First-principles data

r²SCAN-L predicts that AlTi$_{4}$ (I4/m, tetragonal) has an enthalpy of formation of -0.2 eV per atom. WC gives AlSiP (P3m1, trigonal) (remark: doubtful: it includes the strain energy of another functional's geometry) an enthalpy of formation of -0.4 eV per atom. DFT-PBEsol gives Zn$_{2}$Zr (P$\bar{6}$2m, hexagonal) an enthalpy of formation of -0.3 eV per atom. Measurements on Zn2Zr (Fd-3m) find a formation enthalpy of -148 kJ/mol (298 K). DFT-PBEsol gives Pb5S2Se3 (I4/mmm) an enthalpy of formation of -0.5 eV per atom. PET-OMAD-S (machine-learned potential) gives Pd$_{2}$BaSb (R$\bar{3}$m, rhombohedral) an enthalpy of formation of -0.8 eV per atom. PET-OMAD-S (machine-learned potential) gives pyrite-type GeN2 (Pa-3) an enthalpy of formation of 0.0 eV per atom. DFT-HSE06 gives Mn7Al2 (P-3m1) (remark: doubtful) an enthalpy of formation of 0.1 eV per atom. BEEF-vdW predicts that In$_{2}$S$_{2}$Se (Imm2, orthorhombic) has an enthalpy of formation of -0.6 eV per atom.